- Si, Sb_{Si}-Au_{Si} pair, charge -1, spin 1/2, about Cs symmetry, nucleus: Sb with 3 Si at 2.53 Å and 1 Au at 2.64 Å, part of the defect, 2.64 Å from the atom with the most spin: DD-PBE0 on HSE06 geometries quadrupole coupling eQVzz/h of ¹²¹Sb 258 MHz, net spin on the atom (in its Voronoi cell) 0.007 electrons